DFT (r2SCAN) run on scandium tin carbide (Sc₄Sn₂C) (I4/mmm) finished: density of states at the Fermi energy including spin-orbit interaction = 0.06 per eV per atom
DFT (r2SCAN) run on Sr2Ni4SnGe3 (P-4m2) finished: density of states at the Fermi energy including spin-orbit interaction = 0.57 per eV per atom
DFT (r2SCAN) run on Ba7Sn3N2 (Cmmm) finished: density of states at the Fermi energy including spin-orbit interaction = 0.11 per eV per atom
r²SCAN+rVV10 run on Mg-Ga-Bi compound Mg₃GaBi₂ (C2/m) finished: density of states at the Fermi energy including spin-orbit interaction = 0.29 per eV per atom
DFT (r2SCAN) run on platinum aluminum silicide (Pt₅Al₂Si) (Pbam) finished: density of states at the Fermi energy including spin-orbit interaction = 0.39 per eV per atom, E_coh with spin-orbit coupling = 5.48 eV per atom
DFT (r2SCAN) run on niobium tungsten germanide (Nb₄WGe₃) (I4/mcm) finished: density of states at the Fermi energy including spin-orbit interaction = 0.57 per eV per atom
DFT (r2SCAN) run on Ta4GeC2N (P-6m2) finished: density of states at the Fermi energy including spin-orbit interaction = 0.32 per eV per atom
DFT (r2SCAN) run on Ta-Zn compound Ta₄Zn₃ (P6/mmm) finished: density of states at the Fermi energy including spin-orbit interaction = 0.39 per eV per atom, E_coh with spin-orbit coupling = 5.05 eV per atom
DFT (r2SCAN) run on Mn-Co-Pt compound MnCoPt₆ (P4/mmm) finished: density of states at the Fermi energy including spin-orbit interaction = 0.84 per eV per atom, E_coh with spin-orbit coupling = 5.14 eV per atom
DFT (r2SCAN) run on Ag-Au compound Ag₅Au (Amm2) finished: density of states at the Fermi energy including spin-orbit interaction = 0.28 per eV per atom
DFT (r2SCAN) run on yttrium nickel gold boride (YNi₃AuB) (P6/mmm) finished: density of states at the Fermi energy including spin-orbit interaction = 0.45 per eV per atom
DFT (r2SCAN) run on yttrium niobium tin carbide (Y₄Nb₂Sn₃C₃) (C2/c) finished: density of states at the Fermi energy including spin-orbit interaction = 0.38 per eV per atom
r²SCAN+rVV10 run on sodium plutonium tin selenide (Na₃Pu₃SnSe₈) (R3̄m) finished: density of states at the Fermi energy including spin-orbit interaction = 0.54 per eV per atom
DFT (r2SCAN) run on Rb3LiTl2F9 (P-3m1) finished: density of states at the Fermi energy including spin-orbit interaction = 0.10 per eV per atom
DFT (r2SCAN) run on strontium platinum gallium silicide (Sr₂Pt₃GaSi₄) (P4̄m2) finished: density of states at the Fermi energy including spin-orbit interaction = 0.35 per eV per atom
DFT (r2SCAN) run on lead bismuth iridium oxide (Pb₂BiIrO₈) (Cmmm) finished: density of states at the Fermi energy including spin-orbit interaction = 0.28 per eV per atom
r²SCAN+rVV10 run on cerium antimonide (CeSb₂) (Cmce) finished: density of states at the Fermi energy including spin-orbit interaction = 0.58 per eV per atom
DFT (r2SCAN) run on Pd-Ag-Au compound PdAg₂Au (I4/mmm) finished: density of states at the Fermi energy including spin-orbit interaction = 0.29 per eV per atom
DFT (r2SCAN) run on tungsten iron silicide (W₂Fe₃Si) (P6₃/mmc) finished: density of states at the Fermi energy including spin-orbit interaction = 0.51 per eV per atom, E_coh with spin-orbit coupling = 5.75 eV per atom
DFT (r2SCAN) run on zirconium tin nitride (Zr₅Sn₃N) (P6₃/mcm) finished: density of states at the Fermi energy including spin-orbit interaction = 0.50 per eV per atom
DFT (r2SCAN) run on Ta-Co-Rh-Cu compound TaCoRhCu (Pmmm) finished: density of states at the Fermi energy including spin-orbit interaction = 0.16 per eV per atom, E_coh with spin-orbit coupling = 5.55 eV per atom
DFT (r2SCAN) run on Pt-Nb-Ga compound Pt₂NbGa (P6₃/mmc) finished: density of states at the Fermi energy including spin-orbit interaction = 0.56 per eV per atom
DFT (r2SCAN) run on Sr-In-Sn compound Sr₅In₄Sn (P4/mmm) finished: density of states at the Fermi energy including spin-orbit interaction = 0.50 per eV per atom
DFT (r2SCAN) run on tungsten manganese phosphide (WMnP₂) (P6₃/mmc) finished: density of states at the Fermi energy including spin-orbit interaction = 0.42 per eV per atom, E_coh with spin-orbit coupling = 4.90 eV per atom
DFT (r2SCAN) run on actinium tin oxide (Ac₅Sn₂O₁₂) (C2/m) finished: density of states at the Fermi energy including spin-orbit interaction = 0.60 per eV per atom
DFT (r2SCAN) run on Hf₂TiNi₂Pd₂As₄ (Pm) finished: density of states at the Fermi energy including spin-orbit interaction = 0.14 per eV per atom
DFT (r2SCAN) run on LiPtAl2 (Fm-3m) finished: density of states at the Fermi energy including spin-orbit interaction = 0.22 per eV per atom, E_coh with spin-orbit coupling = 4.36 eV per atom
r²SCAN+rVV10 run on Y₆Te₂S (C2/m) finished: density of states at the Fermi energy including spin-orbit interaction = 0.75 per eV per atom
DFT (r2SCAN) run on RhPt2Zn (Cmmm) finished: density of states at the Fermi energy including spin-orbit interaction = 0.74 per eV per atom, E_coh with spin-orbit coupling = 4.59 eV per atom
DFT (r2SCAN) run on Hf3NbRu4 (Pmmm) finished: density of states at the Fermi energy including spin-orbit interaction = 0.46 per eV per atom, E_coh with spin-orbit coupling = 6.81 eV per atom
DFT (r2SCAN) run on Sc-Mg-Ir compound Sc₄MgIr₂ (R3̄m) finished: density of states at the Fermi energy including spin-orbit interaction = 0.77 per eV per atom, E_coh with spin-orbit coupling = 5.07 eV per atom
DFT (r2SCAN) run on Au6ZnGa (P-1) finished: density of states at the Fermi energy including spin-orbit interaction = 0.27 per eV per atom